Computed values

orthorhombic platinum silicide (space group Pnma), tin substituting for silicon (Sn_Si), 6.25% Sn doping by DFT (PBEsol) → density of states within about 0.4 eV of the Fermi level 0.241 states/eV per atom
TaSi2C3(11-20) surface (space group P3m1), 7.9 Å slab by DFT (PBEsol) → work function 4.29 eV
Hf2PdAl3 (space group R-3m), gold substituting for palladium (Au_Pd), site fraction 1/4 by LAK → density of states within about 0.4 eV of the Fermi level 0.662 states/eV per atom
rock-salt lithium chloride (space group Fm-3m), zinc substituting for lithium (Zn_Li), site fraction 1/27 by SevenNet-l3i5 (machine-learned potential) → substitution energy 2.08 eV
SnCa3Hf4O12 (space group Im-3) by SevenNet-l3i5 (machine-learned potential) → volume 13.3 Å³ per atom
LiIO3 (space group P63), N substituting for O, 5.56% N by DFT (PBEsol) → lattice constant a 5.401 Å, lattice constant c 5.023 Å, mean distance from the doped site to its 3 nearest neighbours 2.094 Å, change in volume per atom -0.250 %
CoNiSi2, (010) film, about 12 Å thick (on the ordered crystal's own axes) by DFT (PBE) → work function 4.19 eV
TaNbO5 (space group Pm), N substituting for O (next to 2 Ta), 1 in 20 by DFT (PBEsol) → net spin moment of the cell 1 μB, largest spin moment on one atom 0.557 μB
LiSb (space group P4/mmm) by DFT-LDA (remark: doubtful) → density of states within about 0.4 eV of the Fermi level 0.337 states/eV per atom
MgCdZn4O6 (space group Cm) by SevenNet-0 (machine-learned potential) → volume 13.1 Å³ per atom
SnHgS2 (space group R3m), sheet, layer number N = 1 by HSEsol (remark: doubtful) → ionization energy 6.36 eV
Al3GaPSb3 (space group Amm2) by DFT (PBEsol) → highest zone-centre vibration of the computed cell 375.8 cm⁻¹, energy of mixing from Ga4PSb3 and Al4PSb3 in the Amm2 structure 18.12 meV/atom